First-principles data

PtS2F2 [#12] (at 4.5 GPa) was studied in N12-SX, where its DOS near E_F (about ±0.2 eV) equals 0.259 states/eV per atom.

Zn4TeSSe2 [Cm] (+1.2% uniaxial strain along [010]) was studied in PET-OMat-S (machine-learned potential), where its E(ε) − E(0) equals 0.736 meV/atom and its σ (uniaxial, tension positive) equals 0.826 GPa.

Tl3Na2RbI6 [#12] was studied in PBEsol, where its volume per atom equals 39.5 Å³/atom.

Within PBEsol, CoFe2Mn3 [#8] is found to have a volume per atom of 10.7 Å³/atom.

β-BeO (+1% biaxial strain in the (001) plane) was studied in PET-OMAD-S+D3(BJ) (machine-learned potential), where its E(ε) − E(0) equals 1.722 meV/atom and its mean in-plane stress σ_∥ (positive = tensile) equals 3.931 GPa.

Within EV93, Al4InAs4Sb [#119] (at 8 GPa) (remark: doubtful) is found to have a 193 nm extinction coefficient of 2.772.

PdPtCoRu [#47] was studied in PBEsol, where its mass density equals 14.29 g cm⁻³, its ⟨d_NN⟩ equals 2.648 angstrom, its cell length a equals 3.744 angstrom, its b-axis length equals 3.747 angstrom, its c lattice constant equals 3.824 angstrom and its Ru-site bond length averaged over the 12 nearest neighbours equals 2.667 angstrom.

Within DD-r2SCANH, C7H9NO2S [P1] is found to have a calculated bandgap of 6.95 eV.